TaNbS₅ (Amm2, no. 38), at 1.5 GPa
functional: PBE
longest distance from S to its first shell of neighbours: 2.550 Å
change in volume: -2.047 %

Ag₂In₂SSe₃ (C2, no. 5), -2.25% uniaxial strain along [100]
functional: LDA
longest distance from S to its first shell of neighbours: 2.477 Å
mean transverse strain: 0.887 %

CdSbS₂Br (C2/m, no. 12), +3% uniaxial strain along [100]
functional: r2SCAN
longest distance from S to its first shell of neighbours: 3.018 Å
mean transverse strain: -0.676 %

NbWS₄ (Cm, no. 8), +2.4% biaxial strain in the (100) plane
functional: PBE+D3(BJ)
longest distance from S to its first shell of neighbours: 2.490 Å
strain normal to the (100) plane: -0.773 %

ZrS₂ (zirconium disulfide) (P2₁/c, no. 14), -1.6% biaxial strain in the (010) plane
functional: PBEsol
longest distance from S to its first shell of neighbours: 2.652 Å
strain normal to the (010) plane: 1.206 %

SnWS4 (Imma), +0.5% biaxial strain in the (001) plane
functional: PBE
longest distance from S to its first shell of neighbours: 2.690 Å
strain normal to the (001) plane: -0.321 %

W₂Mo₂S₇Se (Cm, no. 8), -0.5% uniaxial strain along [001]
functional: PBE+D3(BJ)
longest distance from S to its first shell of neighbours: 2.409 Å
mean transverse strain: 0.091 %

Ge₂Sb₂SeSTe₃ (Cm, no. 8), at 4 GPa
functional: r2SCAN
longest distance from S to its first shell of neighbours: 2.564 Å
change in volume: -11.24 %

CdMg₂ZnS₃Se (Cm, no. 8), +2.4% biaxial strain in the (001) plane
functional: r2SCAN
longest distance from S to its first shell of neighbours: 2.565 Å
strain normal to the (001) plane: -3.449 %

Pb5S4Se (C2/m), +1.5% biaxial strain in the (001) plane
functional: r2SCAN
longest distance from S to its first shell of neighbours: 3.043 Å
strain normal to the (001) plane: -1.081 %

Cd₂ZnSSe₂ (Cm, no. 8), -2% biaxial strain in the (100) plane
functional: r2SCAN
longest distance from S to its first shell of neighbours: 2.549 Å
strain normal to the (100) plane: 2.309 %

Mo4SSeTe6 (Pm), -1.5% uniaxial strain along [010]
functional: rev-vdW-DF2
longest distance from S to its first shell of neighbours: 2.432 Å
mean transverse strain: 0.311 %